surface reaction CH2(ads) + O(ads) → CH(ads) + OH(ads) on Ru(10-11); optB88-vdW//rev-vdW-DF2 (remark: the same calculation in rev-vdW-DF2 missed its lab check); activation barrier with respect to the separately adsorbed reactants: 1.06 eV
the reaction MoH2Cp2* + O* → MoH2(cyclo[CCHCHCHCH])(Cp)* + OH* on Mo(110) precovered with 11.4 O per nm², 1.75 nm² cell; optB88-vdW//rev-vdW-DF2 (remark: the same calculation in rev-vdW-DF2 missed its lab check on clean surfaces' barriers; the layer rearranges into a lower form than its reference; the layer has a lower arrangement that the search missed; the layer rearranges into a higher form than its reference, and a lower one may exist); activation barrier with respect to the separately adsorbed reactants: 1.36 eV